Computed values

When the reaction [C4H11O3Si]H* + Hf(NMe2)4 → [C4H11O3Si]Hf(NMe2)3* + HNMe2 (Hf(NMe2)4 = tetrakis(dimethylamido)hafnium) at a full inhibitor layer of butyltrihydroxysilane (bound by Si(nBu)(OH)3 → SiC4H11O3* + ½ H2; 5.4 per nm²) on clean W(110) (A = 1.48 nm², P = 10 Pa) is calculated with transition-state theory on r2SCAN+rVV10 (remark: not checked against measurements; from a constrained structure, not a true saddle; the final products' energy is unknown; with estimated vibrations), the log10 of the net turnover frequency in s⁻¹ at 150 °C, neglecting competing reactions is -44.4, the log10 of the net turnover frequency in s⁻¹ at 250 °C, neglecting competing reactions is -37.2 and the log10 of the net turnover frequency in s⁻¹ at 350 °C, neglecting competing reactions is -32.3.
When the reaction [C4H11O3Si]H* + Hf(NMe2)4 → [C4H11O3Si]Hf(NMe2)3* + HNMe2 (Hf(NMe2)4 = tetrakis(dimethylamido)hafnium) at a full inhibitor layer of butyltrihydroxysilane (bound by Si(nBu)(OH)3 → SiC4H11O3* + ½ H2; 5.4 per nm²) on clean Cu(111) (A = 1.48 nm², P = 10 Pa) is calculated with transition-state theory on rev-vdW-DF2//r2SCAN+rVV10 (remark: not checked against measurements; from a constrained structure, not a true saddle; the final products' energy is unknown; the reference layer relaxed to a lower form; with estimated vibrations), the log10 of the net turnover frequency in s⁻¹ at 150 °C, neglecting competing reactions is -58.9, the log10 of the net turnover frequency in s⁻¹ at 250 °C, neglecting competing reactions is -48.7 and the log10 of the net turnover frequency in s⁻¹ at 350 °C, neglecting competing reactions is -41.7.
We ran transition-state theory on optB88-vdW//r2SCAN+rVV10 on the reaction WCl4* + H2 → WHCl3* + HCl on amorphous SiO2 with an OH density of 4.1 per nm², holding the product of O-H* + WCl5 → O-WCl4* + HCl (A = 1.45 nm², P = 10 Pa) (remark: not checked against measurements; one patch of a glass that a learned potential made; the precursor's own reaction is doubtful; the saddle may be that of another motion; the slab has a lower form) and found that its log10 of the net turnover frequency in s⁻¹ at 150 °C, neglecting competing reactions is -10.3, its log10 of the net turnover frequency in s⁻¹ at 250 °C, neglecting competing reactions is -7.2, its log10 of the net turnover frequency in s⁻¹ at 350 °C, neglecting competing reactions is -5.2 and its log10 of the net turnover frequency in s⁻¹ at 450 °C, neglecting competing reactions is -3.8.
We ran transition-state theory on HSE06-D3(BJ)//r2SCAN+rVV10 on the reaction MoCl5 → MoCl4* + Cl* on aminated m-HfO2(001) (3.8 μ-NH2 and 3.8 μ-OH per nm²) (A = 1.06 nm², P = 10 Pa) (remark: r2SCAN+rVV10 missed its lab check on sticking probabilities; a higher saddle may lie on the way; an unconfirmed saddle; the adsorbed molecule has a nearly broken bond; the product can fall back, so it assumes a further step that takes 1 s; the saddle may be that of another motion; the slab has a lower form; with estimated vibrations) and found that its log10 of the net turnover frequency in s⁻¹ at 150 °C, neglecting competing reactions is 0.8, its log10 of the net turnover frequency in s⁻¹ at 250 °C, neglecting competing reactions is 0.8, its log10 of the net turnover frequency in s⁻¹ at 350 °C, neglecting competing reactions is 0.8 and its log10 of the net turnover frequency in s⁻¹ at 450 °C, neglecting competing reactions is 0.4.